Simulation summary

Crystal; Symmetry; Case; Functional; Remark; Result
m-hafnium(IV) oxide; -; H at an interstitial site paired with a W atom occupying a Hf lattice site, total spin moment of 0 μB in the +3 charge state and 1 μB in the +2 charge state; DFT-r2SCAN; "the pair isn't bound at some charges; this method missed its lab check"; "(+3/+2) triple donor level above the valence band 2.03 eV; (+3/+2) triple donor level below the conduction band 2.55 eV"
the second intermediate in the aqueous cleavage of the Si-N bond of Si(NH2)2-NH in the ring Si(NH2)2NH(SiH2NH)3 (a cluster model of silicon nitride) by F⁻; -; "3 further explicit waters, etchant at 1 mol/L, associative path; at this point: adduct"; ωB97M-V/SMD//B3LYP-D4; -; "Si(central)–N(leaving) Wiberg index 0.71; intrinsic atomic orbital partial charge on the central silicon atom 1.75 e; IAO charge on the leaving N -1.18 e; new-bond Si–F Wiberg index 0.47"
interstitial H in amorphous In2O3 (in cells of 150 atoms); -; simulation cell of 150 atoms, sample ID 3, Fermi level at the conduction band bottom, energies vs. ½H₂; DFT-HSE06; "a learned potential made the glass; the activation energy is too high, to judge by measurements on In-Ga-Zn oxides"; formation energy of the most stable site plus percolation barrier for migration, charge +1 -0.39 eV
bare m-ZrO₂(1̄11) surface; -; "C atom (bonded to 3 H and C; one of 6 alike) of intact adsorbed SiH2(NHtBu)2, surface coverage 0.75 nm⁻²"; r2SCAN on r2SCAN+rVV10 geometries; -; "ground-state q_Bader(C) -0.04 e; final-state partial charge on C from Bader analysis, including the charge of the core hole -1.11 e; core-hole-induced increase in the adsorbate's Bader electron count (overestimates CT) 0.12; difference between the highest and lowest initial-state C 1s shifts of like atoms 0.36 eV"
bare Al(111); -; "N atom (in C2H6N; bonded to 2 C, and to Al of the surface) of reacted Sn(NMe2)4 (split into C6H18N3Sn (on Al) and C2H6N (on Al)), coverage 0.91 per nm²"; PBEsol ΔSCF on r2SCAN+rVV10 geometries; "its lab check passed, but had no case like this; other products may be lower"; N 1s core-level binding energy (CLBE, Fermi-level reference, aligned to one measured peak) 397.72 eV
amorphous InGaO_x (In/Ga = 1/2); -; "O atom (bonded to 3 Ga; 2.79 Å from the defect) at an O vacancy holding one H (charge -1; as H on metal; the missing O was bonded to 1 In and 3 Ga; nearest metals Ga at 1.4 Å, Ga at 2.0 Å, Ga at 2.3 Å, In at 3.1 Å and Ga at 3.3 Å)"; LAK on r2SCAN geometries; "such values missed their lab check; a learned potential made the glass; metals trap two of the electrons, and in HSE06 such forms are almost never as stable as charge +1"; C_Q(¹⁷O) -4.74 MHz
non-crystalline In–Ga–Zn oxide with [In]:[Ga]:[Zn] = 1:1:2; -; "Zn atom (neighbours O at 1.86, 1.89 and 1.96 Å; nearest metal Ga at 2.94 Å; 2.38 Å from the defect) at an O vacancy (charge +2; the missing O was bonded to 1 In and 2 Zn; nearest metals Zn at 2.0 Å, Zn at 2.4 Å, In at 2.7 Å, Ga at 3.1 Å and Ga at 3.5 Å)"; LAK on r2SCAN geometries; "such values missed their lab check; a learned potential made the glass"; "⁶⁷Zn NQCC (C_Q) 52.1 MHz; asymmetry η_Q of the quadrupole coupling tensor 0.47"
A-type lanthanum sesquioxide; -; H at an interstitial site paired with a Zr atom occupying a La lattice site, charge +1, spin 1/2, about C1 symmetry, nucleus: La with 7 O at 2.35 to 2.73 Å, 3.44 Å from the atom with the most spin; DFT-HSE06; this charge is never the stable one; "Voronoi atomic spin population ρ 0.011 electrons; integrated s spin density inside the atomic PAW sphere 0.001 electrons; p-orbital spin population in the atom's PAW sphere 0.002 electrons; d-orbital spin population in the atom's PAW sphere 0.005 electrons; f-electron spin density integrated over the atomic PAW sphere 0.002 electrons"
Pb2ZrTiO6; R3m; interstitial Cr; r2SCAN with HSE06 band edges; "a lower state may be missing; a further charge may be stable"; lowest stable charge state 0.00 e
C54-TiSi₂(001), restructured from the clean surface, after adsorbing 23.0 F per nm²; -; reaction 1/2 F2(g) → F(surface), lateral cell area of 1.57 nm²; r2SCAN+rVV10; "not checked against measurements; a rebuilt layer, which a real surface needn't reach; r2SCAN+rVV10's magnetism here may be an artefact"; "ΔE_r averaged over coverage from 0 to this value -4.32 eV; mean energy of reaction for raising the coverage from 15.3 per nm² to this value -4.12 eV"
antiferrodistortive strontium titanium trioxide; -; Co atom occupying a Ti lattice site, charge +1, spin 1, about C1 symmetry, nucleus: Co with 6 O at 1.75 to 1.99 Å, part of the defect and with the most spin; r2SCAN on HSE06 geometries; "not checked against measurements; a lower, rearranged state exists; some of the distortion may be the host's own"; cobalt-59 electric quadrupole coupling constant eQV_zz/h 57.7 MHz
(110) slab in vacuum with 4 cation layers cleaved from bulk α-PbO₂-type SnO₂ (space group Pbcn); -; indexed with a = 4.7 Å, b = 5.7 Å, c = 5.2 Å, coverage of 2 HF per 39 Å² on each surface; r2SCAN+rVV10; "not checked against measurements; sensitive to the arrangement of H; the k-mesh can miss a band edge"; "ionisation potential averaged over the two faces 8.97 eV; depth of the conduction band minimum below the vacuum level, averaged over both faces 6.42 eV; computed band gap (counting any surface states) 2.55 eV"
amorphous Sc₂O₃ network; -; reaction Sc-O + HF → Sc-F + H-O of one molecule with one Sc-O bond, attack at the Sc of one ScO6 unit, on a typical 2.03 Å bond whose leaving O is shared by 4 Sc at 92°, 98° and 119° to it; r2SCAN+rVV10; "this method missed its lab check on reaction energies; a learned potential made the glass; other bonds change too; the search is unsure in glasses with a metal; the molecule falls apart with no barrier; the attacked bond doesn't fully break; includes a lasting rearrangement of the glass"; ΔE_r with respect to the isolated gas molecule and the empty glass host (exothermic if < 0) -0.20 eV
ordered ZnSe₀.₂₅S₀.₇₅; P4̄3m; Mo atom occupying a Zn lattice site, ordered phase of the alloy, optimal growth conditions for incorporation, chemical potentials of 0 eV (Mo) and -0.5 eV (Zn) relative to their elemental references; r2SCAN with HSE06 band edges; not checked against measurements; "E_f(q = +2, E_F = E_VBM) -0.18 eV; E_f(q = +1, E_F = E_VBM) 1.00 eV; E_f(q = 0, E_F = E_VBM) 2.88 eV; E_f(q = -1, E_F = E_VBM) 5.47 eV; E_f(q = -2, E_F = E_VBM) 8.79 eV; defect formation energy E^f for a mid-gap Fermi level 2.52 eV"
α-cristobalite SiO₂(101) with 4.9 Q³ silanols/nm²; -; "N atom (in C4H11N2Sb; bonded to 2 C and Sb) of the adsorbed product of the step O-Sb(NMe2)2* + H → O-Sb(NMe2)(NMeCH2)* + H2 (earlier: Sb(NMe2)3 binds at O-H and loses NMe2 as HNMe2), surface coverage 0.61 nm⁻²"; HSE06 ΔSCF on r2SCAN+rVV10 geometries; "not checked against measurements; the product may have lower forms; less sure, as electrons probably drifted into a level that the hole pulls down"; core-level N 1s binding-energy shift (relative to N bonded to 2 C and Sb in gaseous Sb(NMe2)3) 1.20 eV
non-crystalline In–Ga–Zn oxide with [In]:[Ga]:[Zn] = 1:3:6; -; "H atom (of a hydroxyl; nearest O at 0.995 and 1.65 Å; its O has Zn at 1.96 Å (which has 5 O), Ga at 2.07 Å (4 O), Zn at 2.09 Å (4 O)) at interstitial H (charge -1; as a hydroxyl; nearest metals Zn at 2.4 Å, In at 2.6 Å, Ga at 2.6 Å, Ga at 2.6 Å and Zn at 2.7 Å)"; DFT-r2SCAN; "such values missed their lab check, which had only other elements; a learned potential made the glass; metals trap two of the electrons, and in HSE06 such forms are almost never as stable as charge +1"; "²H QCC (C_Q) 0.199 MHz; asymmetry η_Q of the quadrupole coupling tensor 0.05"
isolated Cu adatom on clean anatase TiO₂(101); -; -; DFT-PBEsol; the same calculation in r2SCAN+rVV10 missed its lab check on barriers; adatom migration barrier for hopping in the most favourable direction 1.118 eV
amorphous In-Zn oxide (In:Zn = 1:1); -; 90 O atoms, defect-free, quenched sample 6; HSE06 on r2SCAN geometries; "such values missed their lab check; a learned potential made the glass"; "all-site mean magnitude of C_Q (e²qQ/h) for ¹⁷O 2.79 MHz; mean absolute value of C_Q (e²qQ/h) for ¹⁷O at the 15 sites bound to 3 metal centres 4.34 MHz; mean absolute value of C_Q (e²qQ/h) for ¹⁷O at the 72 sites bound to 4 metal centres 2.54 MHz; mean absolute value of C_Q (e²qQ/h) for ¹⁷O at the 3 sites bound to 5 metal centres 1.01 MHz"
CH₃CH₂OH* dissociation to CH₃CH₂O* and H* on the Rh(111) surface at a Cp precoverage of 1.9 nm⁻²; -; simulation cell of 1.57 nm² in the surface plane; harmonic transition-state theory on RPBE//rev-vdW-DF2; any barrier to entering the layer is left out; log10 of the reactive sticking coefficient at 300 °C, neglecting site blocking by the layer -12.2
moly disilicide (MoSi₂); I4/mmm; La atom occupying a Si lattice site; PBEsol on r2SCAN geometries; "not checked against measurements; may not be converged with the cell's size"; La impurity formation energy, referenced to bulk La and bulk Si 4.76 eV
a bilayer of HfSSe (Se-Hf-S from the bottom) on HfSe2 midway between AbC AcB and AbC BaC stacking; -; sites lettered from the bottom, anions in capitals, strained to a common lattice; r2SCAN+rVV10; not checked against measurements; "stacking energy ΔE_stack relative to the AbC AcB registry 13.68 meV per unit cell; vertical distance between the nearest atomic planes of adjacent layers 3.293 Å; dipole potential step (upper vacuum relative to lower vacuum) 67.7 mV"
wurtzite GaN; P63mc; F on N's site next to Ge on Ga's site, net spin 1 μB at charge +2 and 0 μB at charge +1; DD-r2SCAN + one-dimensional multiphonon theory with HSE06 coupling; "one charge is never the lowest (negative U); the pair isn't bound at some charges; such values missed their lab check badly, and real capture can be far faster"; direct nonradiative multiphonon hole capture cross section at T = 300 K, initial charge state +1 1.6e-18 cm²
Rh substituting for one Ir atom at a depth of 3.5 Å in Si-terminated IrSi(011); -; crystal axes b, a, c in order of increasing length; r2SCAN+rVV10 on rescaled rev-vdW-DF2 geometries; the same calculation in rev-vdW-DF2 missed its lab check on pure metals; substitutional energy of Rh at the Ir site (μ_Rh and μ_Ir from the pure solids) -0.33 eV
an extra Co atom in amorphous sp²-bonded BN; -; charge +1, Fermi level at mid-gap, mean over cells' lowest sites; PBEsol on r2SCAN geometries; "not checked against measurements; the glass is a bond-switching model; the glass settled further in some cells"; "formation energy in the Co-rich limit (bulk Co reference) 2.10 eV; solution energy with a gas-phase Co atom as reference -3.73 eV"
beta-gallium sesquioxide; -; Fe atom occupying a Ga lattice site paired with a F atom occupying an O lattice site, charge 0, spin 2, on the O site with 3 Ga at a mean 1.91 Å and the Ga site with 6 O at a mean 2.00 Å, about C1 symmetry, nucleus: O with 2 Ga at 1.81 to 1.82 Å and 1 Fe at 1.98 Å, 1.98 Å from the atom with the most spin; PBEsol on HSE06 geometries; -; "Fermi contact hyperfine coupling a_iso of ¹⁷O -14.1 MHz; axial component of the ¹⁷O hyperfine tensor, (A∥ − A_iso)/2 -1.01 MHz; eQV_zz/h at the ¹⁷O nucleus 5.72 MHz; Voronoi atomic spin population ρ 0.095 electrons"
Pd2Si; P-62m; interstitial Al; PBEsol on r2SCAN geometries; not checked against measurements; Al defect formation energy (reference: elemental bulk Al) -0.59 eV
amorphous InGaO_x (In/Ga = 1/1); -; "In atom (neighbours O at 2.07, 2.13, 2.21, 2.23, 2.27 and 2.30 Å; nearest metal Ga at 3.02 Å; 4.58 Å from the defect) at an O vacancy with one H 3.1 Å away (charge 0; as H on metal; the missing O was bonded to 1 In and 2 Ga; the metals nearest to the vacant site are Ga at 1.9 Å, Ga at 2.2 Å, In at 2.2 Å, Ga at 2.6 Å and Ga at 3.5 Å)"; LAK on r2SCAN geometries; "not checked against measurements; a learned potential made the glass; it may ionize in a larger cell; the isotropic part lacks core polarization; this form is never the stable one in HSE06"; "isotropic hyperfine constant A_iso of ¹¹⁵In 106 MHz; principal value of A(¹¹⁵In) with the smallest magnitude 104 MHz; second-strongest principal hyperfine coupling to the indium-115 nucleus 104 MHz; principal value of A(¹¹⁵In) with the largest magnitude 109 MHz"
amorphous GaZnO_x (Ga/Zn = 5/1); -; "O atom (bonded to 3 Ga; 3.27 Å from the defect) at an O vacancy holding one H (charge -1; as H on metal; the missing O was bonded to 2 Ga and 1 Zn; nearest metals Ga at 1.4 Å, Ga at 1.8 Å, Zn at 2.8 Å, Ga at 3.2 Å and Ga at 3.3 Å)"; HSE06 on r2SCAN geometries; "such values missed their lab check; a learned potential made the glass; metals trap two of the electrons"; C_Q(¹⁷O) 4.56 MHz
Al(C₂H₅)₂Cl adsorbate on Ni₂Al₃(101̄1), Al-terminated; -; -; rev-vdW-DF2; -; "ΔZPVE on adsorption -0.02 eV; Bader charge on the adsorbate (net) -0.41 e; ΔWF on adsorption, 1.21 nm² per adsorbate 0.28 eV; highest-frequency harmonic mode of the adsorbate 2974 cm^-1"
elemental ruthenium (Ru); P6₃/mmc; foreign W atom on the (0001) crystal face, W as a ledge adatom at the close-packed B ledge (triangular riser), line density 1/(8.1 Å), unreconstructed (011̄9) vicinal face, terraces of mean width 10.5 Å bounded alternately by A and B ledges; DFT-PBEsol; converged only to about 0.04 eV; ΔΦ relative to the clean surface -0.09 eV
H interstitial at the SiO₂/Si₀.₇₅Ge₀.₂₅(110) interface (Si₀.₇₅Ge₀.₂₅ strained to Si); -; depth of 0.4 Å in amorphous SiO₂ from interface 1, 1 Si neighbor(s) in charge state +1, 1 Si neighbor(s) in charge state -1; DFT-r2SCAN; "one site in one model; one charge is only metastable; its rebonding leaves an atom further out short of a bond; the same calculation in HSE06 missed its lab check"; defect transition level (0/-1) above E_V of Si₀.₇₅Ge₀.₂₅ -0.21 eV
zinc monoxide (ZnO); -; Si atom occupying a Zn lattice site paired with an Ag atom occupying a Zn lattice site, charge +2, spin 1/2, about C1 symmetry, nucleus: O with 3 Zn at 1.95 to 2.00 Å and 1 Ag at 2.13 Å, 2.13 Å from the atom with the most spin; r2SCAN on HSE06 geometries; in a test radical the isotropic part was over 25% off the all-electron value; "Fermi contact hyperfine coupling a_iso of ¹⁷O -53.0 MHz; axial component of the ¹⁷O hyperfine tensor, (A∥ − A_iso)/2 -35.5 MHz"